the Hubbard-I limit (on PBEsol, with multiplets scaled as the lanthanides' are) predicts that UWC₂ [Pnma, No. 62] has a f-ion valence in the Hubbard-I approximation of 4 and a valence-band-to-f charge-transfer energy in the Hubbard-I approximation of 1.1 eV.

DFT-r2SCAN predicts that RbAg₃Br₄ [I-42m, No. 121] has an enthalpy of formation of -0.81 eV/atom.

r²SCAN+U predicts that LaCu₄Fe₃O₁₂ [Im-3, No. 204] has a magnetic moment per atom of 0.00 μ_B/atom.

DFT-r2SCAN gives Ag₂TcBr₆ [Fm-3m, No. 225] a saturation magnetic polarisation J_s of 0.00 T.

r²SCAN+U predicts that Cs₃Co₂Fe₃O₁₀ [P2₁2₁2, No. 18] has a theoretical density of 3.74 g/cm3 and a formation energy with respect to competing phases of 45 meV atom⁻¹.

DFT-r2SCAN gives the (103) surface of Ca2TiO4 [P21/c] an ionization potential of 5.87 eV.

r²SCAN+U gives Mn3Al8O18 [P-1] a calculated band gap of 1.54 eV.

r²SCAN+U predicts that Mg₅Fe₆O₁₁ [C2, No. 5] has a largest atomic magnetic moment of 3.40 Bohr magnetons, a saturation magnetic polarisation J_s of 0.00 T and an E(lowest non-FM order) − E(FM) of -21 meV per magnetic atom.

r²SCAN+rVV10 gives antifluorite lithium polonide an enthalpy of formation of -0.98 eV/atom.

r²SCAN+rVV10 predicts that Cs₂Mn₄SnTe₃ [Amm2, No. 38] has a theoretical density of 5.20 g/cm3, a formation energy with respect to competing phases of 88 meV atom⁻¹ and an atomization energy per atom of 3.28 eV/atom.

DFT-r2SCAN predicts that ZrTiC₂ [R-3m, No. 166] has an enthalpy of formation of -0.93 eV/atom.

LDA against the same mixture gives SrSe7O15 [Pm] (compare: mixture) a LDA energy relative to the mixture of competing phases of 56 meV atom⁻¹.

DFT-r2SCAN gives iron germanium sulfide (Fe₂GeS₄) [P-42m, No. 111] a largest atomic magnetic moment of 3.13 Bohr magnetons, a saturation magnetic polarisation J_s of 0.00 T and an E(lowest non-FM order) − E(FM) of -210.5 meV per magnetic atom. Experiment gives Fe2GeS4 (phase not stated) an ordered moment of 3.98 μB (for Fe, 4.2 K, Fe I site).

DFT-r2SCAN gives Li₃Ni₉BC₂ [P-62m, No. 189] a theoretical density of 6.50 g/cm3, an atomization energy per atom of 4.62 eV/atom and a Fermi-level density of states of 0.29 per eV per atom.

r²SCAN+U gives copper uranate (CuUO₄) [P2₁/c, No. 14] a calculated band gap of 1.26 eV.

DFT-r2SCAN predicts that LaSnF₇ [Pmmn, No. 59] has a V/N of 14.4 Å3/atom.

DFT-HSE06 predicts that Rb₂HgTe₂ [Ibam, No. 72] has a calculated band gap of 2.07 eV.

DFT-r2SCAN gives Ta₂Ni₃Ir₂Pt [Amm2, No. 38] a V/N of 13.7 Å3/atom.

HSE06+D3 predicts that VTcCl₆ [C2, No. 5] has a calculated band gap of 1.62 eV.

r²SCAN+rVV10, harmonic predicts that PaPS [I4/mmm] has a lowest zone-center optical phonon frequency from r2SCAN (imaginary modes shown as negative) of 84 cm⁻¹, a maximum Γ-point phonon frequency ω_max (r²SCAN, no non-analytic term correction) of 377 cm⁻¹, a lowest phonon frequency at cell-doubling wave vectors from r2SCAN (negative values denote imaginary modes) of -94 cm⁻¹, a frequency of the most unstable phonon mode from r2SCAN (negative, or 0 if all modes are stable) of -94 cm⁻¹ and a highest frequency in the r²SCAN phonon dispersion of 377 cm⁻¹.

DFT-PBE predicts that MnCo3C [Pm-3m] has an enthalpy of formation of 0.07 eV/atom.

DFT-r2SCAN predicts that Sr₂BiO₂(AsO₄) [Cmc2₁, No. 36] has a magnetic moment per atom of 0.00 μ_B/atom.

DFT-PBE predicts that CsMg₄Sb₃ [P4/mmm, No. 123] has a theoretical density of 3.76 g/cm3, a formation energy with respect to competing phases of -47 meV atom⁻¹ and an atomization energy per atom of 2.36 eV/atom.

DFT-HSE06 gives UON [F-43m] a calculated minimum direct energy gap of 1.29 eV.